DFT-r2SCAN gives MgRu2Ir3 (space group P4mm, #99) an elastic shear modulus of 155 GPa and a Young modulus of 387 GPa. r²SCAN+rVV10 gives ScZrSb (space group I4/mmm) an elastic shear modulus of 42 GPa and a Young modulus of 109 GPa. DFT-r2SCAN predicts that PaB12 (space group Fm-3m, #225) has an elastic shear modulus of 232 GPa and a Young modulus of 530 GPa. DFT-r2SCAN gives LaYSb2Se6 (space group P21/c, #14) an elastic shear modulus of 20 GPa and a Young modulus of 49 GPa. DFT-r2SCAN predicts that Sc4TiTaMo4C10 (space group R-3m) has an elastic shear modulus of 140 GPa and a Young modulus of 356 GPa. r²SCAN+rVV10 predicts that BaCd4S5 (space group P-4m2, #115) has an elastic shear modulus of 18 GPa and a Young modulus of 49 GPa. DFT-r2SCAN gives GdLuO3 (space group Pba2) an elastic shear modulus of 65 GPa and a Young modulus of 172 GPa. r²SCAN+U gives Tm2Cu(SO4)2(TeO3)2 (space group P-1) an elastic shear modulus of 38 GPa and a Young modulus of 95 GPa. r²SCAN+U predicts that AlMoO3 (space group P-6m2, #187) has an elastic shear modulus of 88 GPa and a Young modulus of 233 GPa. DFT-r2SCAN predicts that La3Ga2AlCr2O12 (space group I-42d, #122) has an elastic shear modulus of 80 GPa and a Young modulus of 206 GPa. DFT-r2SCAN gives NbRu4Ga3 (space group Im-3m, #229) an elastic shear modulus of 102 GPa and a Young modulus of 267 GPa. r²SCAN+rVV10 gives Ni2RhIr2 (space group C2/m, #12) an elastic shear modulus of 149 GPa and a Young modulus of 381 GPa.